compound & symmetry & case & theory & theoretical smallest direct gap [eV] \\
\hline
CsK$_2$SbO$_4$ & I-42m, no. 121 & at 5 gigapascals & DD-RSH-CAM & 7.252 \\